LiLa2FeO6 in R-3, Ti substituting for La, 1 in 8 | DFT (r2SCAN) (remark: not the ground state) | total spin moment m_s of the cell 11 μ_B | largest local spin magnetic moment μ_spin 2.377 μ_B
Zr-Au-In-Sn compound ZrAuInSn in Pmmm, neutral vacant Au site, cell size N_atoms = 32 | HISS | average DOS within approximately ±0.4 eV of the Fermi level 0.327 states/eV per atom
ordered Mg2AgIn0.5Ga0.5S4 in Amm2 | DFT (r2SCAN) | atomic volume 22.8 Å³/atom
La-Sc compound La2Sc3 in R-3m, Lu replacing Sc (next to 3 La and 9 Sc), 1 out of 21 | PET-OMAD-S (machine-learned potential) | substitution energy -0.32 eV
platinum aluminum germanide PtAl4Ge in P4/mmm, (101) slab, d_slab = 13.8 Å | HISS+SOC (remark: doubtful: it includes the strain energy of another functional's geometry) | surface energy per unit area 0.99 J/m2
lanthanum zinc nickel germanide LaZnNiGe2 in I-4m2, (100) slab, d_slab = 6.2 Å | hybrid DFT (HSE06) (remark: doubtful: it includes the strain energy of another functional's geometry) | surface energy per unit area 1.33 J/m2
Sc5SiSe4, (100)-cut slab, slab thickness ca. 9 Å, Miller indices {310} referred to the underlying cubic lattice | WC | WF 2.92 eV
sodium gold cobalt oxide Na2AuCoO4 in Amm2, N replacing O (5-fold site), 1 out of 16 | LDA+U (remark: not the ground state) | total spin moment m_s of the cell 9 μ_B | largest local spin magnetic moment μ_spin 2.037 μ_B
PdNi6 in R-3m, Co substituting for Ni (site 2 of 3), 16.7% Co | DFT (PBEsol) | average DOS within approximately ±0.4 eV of the Fermi level 1.370 states/eV per atom | spin polarization around the Fermi energy -64.36 % | total spin moment m_s of the cell 5.197 μ_B | largest local spin magnetic moment μ_spin 1.755 μ_B
zirconium aluminum antimonide Zr5Al2Sb in Fmmm, Sn replacing Sb, 1 out of 4 | optPBE-vdW | average DOS within approximately ±0.4 eV of the Fermi level 1.173 states/eV per atom
Ba-Au-Cu compound BaAuCu in P-6m2, Zn replacing Au, 1 out of 8 | HISS (remark: doubtful) | average DOS within approximately ±0.4 eV of the Fermi level 0.355 states/eV per atom
Y-Cu-Al compound Y3CuAl5 in P-62m | r²SCAN+D3(BJ)-ATM | formation enthalpy -0.55 eV atom⁻¹
zirconium platinum germanide Zr2PtGe2 in P4/mbm, (100) slab, d_slab = 13.1 Å | PET-OMat-S (machine-learned potential) | surface energy per unit area 1.47 J/m2
La-Rh-Pt-In compound La3RhPt2In3 in P31m, Al replacing In, 1 out of 9 | hybrid DFT (HSE06) | average DOS within approximately ±0.4 eV of the Fermi level 0.545 states/eV per atom
RhLiTlKF6 in F-43m | hybrid DFT (HSE06) (remark: doubtful) | orientationally averaged effective hole mass (harmonic average) 2.263 mₑ
barium calcium chromium oxide Ba2CaCr2O6 in I4/mmm, neutral vacant Ba site, cell size N_atoms = 44 | DFT (r2SCAN) | average outward displacement of the defect's nearest neighbors 0.079 angstrom | largest displacement of a host atom 0.159 angstrom
PtNi4 in I4/m, (110) surface, 8.0 Å film | rMS-RPBEl | average DOS within approximately ±0.2 eV of the Fermi level 1.154 states/eV per atom | spin polarization around the Fermi energy -65.91 % | largest local spin magnetic moment μ_spin 0.998 μ_B
V-Mo compound VMo in P4/nmm, (110) slab, d_slab = 10.8 Å | DFT (r2SCAN) | average DOS within approximately ±0.2 eV of the Fermi level 0.865 states/eV per atom
MgSc2Se in R-3m, (11-20) surface, 5.4 Å film | hybrid DFT (HSE06) (remark: doubtful: it includes the strain energy of another functional's geometry) | surface energy per unit area 1.02 J/m2
ordered MoSe0.5Te1.5 in P2/m, 2D sheet, 1 monolayer | WC (remark: doubtful) | electron affinity 3.77 eV
Ba-La-Ag compound Ba3LaAg4 in P4/mmm, (110) slab, d_slab = 13.9 Å | DFT (r2SCAN) | surface energy per unit area 0.52 J/m2
AgYSrSSe2 in Cmcm, (110) slab, d_slab = 3.9 Å | hybrid DFT (HSE06) | electron affinity 3.17 eV
calcium aluminum bismuth oxide Ca2AlBiO6 in P2_1/c, (010) slab, d_slab = 5.6 Å | DFT (r2SCAN) | electron affinity 4.01 eV
calcium tin sulfide CaSn2S3 in I4/mmm, (110) slab, d_slab = 8.6 Å | optB88-vdW | surface energy per unit area 0.51 J/m2